Formula & System & Method & Ground-state Bader charge of Hf [e] & Change in Hf Bader charge relative to the perfect crystal [e] \\
\hline
monoclinic HfO$_2$ & C–Mg defect pair (C$_{O}$–Mg$_{Hf}$), charge -2, on the O site with 3 Hf at 2.04 to 2.14 Å, atom: Hf with 6 O at 2.13 to 2.19 Å and 1 C at 2.15 Å, 2.1 Å from the defect & r2SCAN & 2.46 & -0.19 \\